First-principles data

(0001)-oriented GaN with OH (θ = 0.75) and H2O (θ = 0.25) on separate top Ga atoms, after Br-for-OH substitution at an areal density of 1.0 × 10¹⁴ cm⁻² (periodic surface cell, 1.05 nm² in area) was studied in HSE06//r2SCAN+rVV10 (remark: the polar slab has an unscreened field; the starting surface has a lower form), where its highest occupied level of the slab's upper half (relative to vacuum) equals -7.25 eV and its lowest unoccupied level of the slab's upper half (relative to vacuum) equals -3.04 eV.
a rearranged form of amorphous SiO2 with F (periodic surface cell, 1.45 nm² in area) was studied in r2SCAN+rVV10 (remark: one patch of a glass that a learned potential made), where its highest occupied level of the slab's upper half (relative to vacuum) equals -9.15 eV and its lowest unoccupied level of the slab's upper half (relative to vacuum) equals -2.43 eV.
rearranged NH2/NH-terminated amorphous Si3N4 after replacement of 2.6 NH2/nm² with Cl (periodic surface cell, 1.16 nm² in area) was studied in r2SCAN+rVV10 (remark: one patch of a glass that a learned potential made), where its highest occupied level of the slab's upper half (relative to vacuum) equals -5.96 eV and its lowest unoccupied level of the slab's upper half (relative to vacuum) equals -1.54 eV.
Within r2SCAN+rVV10, a rearranged form of amorphous Ta2O5 with OH (1.27 nm² cell) (remark: one patch of a glass that a learned potential made) is found to have a highest occupied level of the slab's upper half (relative to vacuum) of -6.99 eV and a lowest unoccupied level of the slab's upper half (relative to vacuum) of -3.06 eV.
initially bare MgO(100), after adsorbing 2.8 HBr per nm² (1.41 nm² cell) was studied in r2SCAN+rVV10 (remark: a rebuilt layer, which a real surface needn't reach), where its highest occupied level of the slab's upper half (relative to vacuum) equals -6.80 eV and its lowest unoccupied level of the slab's upper half (relative to vacuum) equals -2.42 eV.
Within r2SCAN+rVV10, hydroxylated bixbyite In2O3(111), with 3.4 bridging OH per nm², after adsorbing 3.4 HCl per nm² (1.78 nm² cell) (remark: a rebuilt layer, which a real surface needn't reach) is found to have a highest occupied level of the slab's upper half (relative to vacuum) of -7.30 eV and a lowest unoccupied level of the slab's upper half (relative to vacuum) of -5.37 eV.
Within HSE06//r2SCAN+rVV10, initially bare anatase TiO2(101), after replacing 2.6 O per nm² by S (periodic surface cell, 1.16 nm² in area) is found to have a highest occupied level of the slab's upper half (relative to vacuum) of -7.25 eV and a lowest unoccupied level of the slab's upper half (relative to vacuum) of -5.02 eV.
Within r2SCAN+rVV10, hydroxylated monoclinic HfO2(-111) with 2.3 × 10¹⁴ terminal and 2.3 × 10¹⁴ bridging OH cm⁻², after adsorbing 0.8 × 10¹⁴ HF cm⁻² (periodic surface cell, 1.31 nm² in area) is found to have a highest occupied level of the slab's upper half (relative to vacuum) of -6.95 eV and a lowest unoccupied level of the slab's upper half (relative to vacuum) of -2.11 eV.